Mg1 Se1 (P-43m, cubic) | DFT-r2SCAN | optical dielectric constant calculated with r2SCAN: 3.84; vs experiment: Mg1 Se1 (rock-salt, Fm-3m): electronic permittivity 5.95
ordered LiIn₀.₅Ga₀.₅Se₂ (I-4, tetragonal) | DFT-r2SCAN | optical dielectric constant calculated with r2SCAN: 5.36
Pa1 Rb1 S3 (Pm-3m, cubic) | DFT-r2SCAN | optical dielectric constant calculated with r2SCAN: 7.21
Cd1 Na2 O4 Zr1 (P2/c, monoclinic) | DFT-r2SCAN | optical dielectric constant calculated with r2SCAN: 3.67